DFT results

| Formula | Method | Electron barrier from the lower sheet into the upper [eV] |
|---|---|---|
| PtS2/InSe heterobilayer | r2SCAN+rVV10 with HSE06 band edges | -0.175 |
| PtSSe/HfSSe heterobilayer | r2SCAN+rVV10 with HSE06 band edges | 0.858 |
| SrFI on GaSe | r2SCAN+rVV10 with HSE06 band edges | 1.56 |
| WSTe/Mo0.25W0.75S2 heterobilayer | r2SCAN+rVV10 with HSE06 band edges | 0.899 |
| HfNBr/GaSe heterobilayer | r2SCAN+rVV10 with HSE06 band edges | -0.676 |
| Mg(OH)2/SiH heterobilayer | r2SCAN+rVV10 with HSE06 band edges | 1.75 |
| WSTe/Mo0.5W0.5S2 heterobilayer | r2SCAN+rVV10 with HSE06 band edges | 0.988 |
| arsenene/GaSe heterobilayer | r2SCAN+rVV10 with HSE06 band edges | -0.197 |
| ZrSeS on HfS2 | r2SCAN+rVV10 with HSE06 band edges | -0.00442 |
| MoSTe/GaSe heterobilayer | r2SCAN+rVV10 with HSE06 band edges | 0.0468 |
| Mo0.25W0.75Te2/GaSe heterobilayer | r2SCAN+rVV10 with HSE06 band edges | -0.282 |
| SnS/CdPSe3 heterobilayer | r2SCAN+rVV10 with HSE06 band edges | 0.869 |